DFT results

1. Sc3Pt2Sn3 in P-62m: DFT-PBEsol lowest zone-center optical phonon frequency (negative if imaginary) 79.50 cm⁻¹
2. BaAu6Ge in R-3m: MACE-MPA-0 (machine-learned potential) lowest zone-center optical phonon frequency (negative if imaginary) 35.35 cm⁻¹
3. tetragonal Cs₂MgBr₄ in I4/mmm, tetragonal: DFT (LDA) lowest zone-center optical phonon frequency (negative if imaginary) 43.99 cm⁻¹
4. rhombohedral LaPd₂Ga in R3̄m, rhombohedral: SevenNet-l3i5 (machine-learned potential) lowest zone-center optical phonon frequency (negative if imaginary) 34.03 cm⁻¹
5. tetragonal Zr₂Rh₂Au in P4/mbm, tetragonal: PET-OMAD-S (machine-learned potential) lowest zone-center optical phonon frequency (negative if imaginary) 61.99 cm⁻¹
6. orthorhombic HfTiNbSi₆ in Imm2, orthorhombic: PET-OMat-S (machine-learned potential) lowest zone-center optical phonon frequency (negative if imaginary) 101.0 cm⁻¹
7. orthorhombic MgHf₃N in Cmcm, orthorhombic: PET-OMAD-S (machine-learned potential) lowest zone-center optical phonon frequency (negative if imaginary) 75.91 cm⁻¹
8. tetragonal Y₃RuNi₂ in P4/mmm, tetragonal: DFT-PBEsol lowest zone-center optical phonon frequency (negative if imaginary) 66.51 cm⁻¹
9. Sc4PdZnGa2 in R-3m: DFT-PBEsol lowest zone-center optical phonon frequency (negative if imaginary) 47.53 cm⁻¹
10. monoclinic CsPdTe in C2/m, monoclinic: SevenNet-0 (machine-learned potential) lowest zone-center optical phonon frequency (negative if imaginary) 27.07 cm⁻¹
11. orthorhombic VWAsP in Pmn2₁, orthorhombic: DFT-PBEsol lowest zone-center optical phonon frequency (negative if imaginary) 119.2 cm⁻¹
12. monoclinic ordered In₀.₄Ga₀.₆P₀.₄Sb₀.₆ in Cm, monoclinic: DFT-PBEsol lowest zone-center optical phonon frequency (negative if imaginary) 36.24 cm⁻¹
13. trigonal NiAgCu₂In₂ in P3m1, trigonal: DFT-PBEsol lowest zone-center optical phonon frequency (negative if imaginary) 54.59 cm⁻¹
14. BiIn3Se6 in P21/m: MACE-MPA-0+D3(BJ) (machine-learned potential) lowest zone-center optical phonon frequency (negative if imaginary) 21.51 cm⁻¹
15. BaGeAs in P-6m2: DFT-PBEsol lowest zone-center optical phonon frequency (negative if imaginary) 89.29 cm⁻¹
16. FePt2Ni8 in C2/m: DFT-PBEsol lowest zone-center optical phonon frequency (negative if imaginary) 112.3 cm⁻¹
17. cubic WRh₃ in Pm3̄m, cubic: DFT-PBEsol lowest zone-center optical phonon frequency (negative if imaginary) 100.9 cm⁻¹
18. rhombohedral RhPt₂Sn₄ in R3̄m, rhombohedral: DFT-PBEsol lowest zone-center optical phonon frequency (negative if imaginary) 58.30 cm⁻¹
19. rhombohedral InGa₃BP₅ in R3m, rhombohedral: PET-MAD-S 1.6+D3(BJ) (machine-learned potential) lowest zone-center optical phonon frequency (negative if imaginary) 47.89 cm⁻¹
20. monoclinic Zr₂VTe₆ in C2/m, monoclinic: rVV10 lowest zone-center optical phonon frequency (negative if imaginary) 46.89 cm⁻¹
21. rhombohedral Co₇Pt₆ in R3̄m, rhombohedral: MACE-MPA-0 (machine-learned potential) lowest zone-center optical phonon frequency (negative if imaginary) 44.02 cm⁻¹
22. Cu2HgGeS2Se2 in Fmm2: PET-MAD-S 1.6+D3(BJ) (machine-learned potential) lowest zone-center optical phonon frequency (negative if imaginary) 38.31 cm⁻¹
23. monoclinic Ti₅Nb₂ in C2/c, monoclinic: DFT-PBEsol lowest zone-center optical phonon frequency (negative if imaginary) 19.06 cm⁻¹
24. monoclinic Cs₂NH₅ in Cm, monoclinic: DFT-PBEsol lowest zone-center optical phonon frequency (negative if imaginary) 40.62 cm⁻¹, average electronic part of the relative permittivity 2.968, directionally averaged long-wavelength refractive index 1.723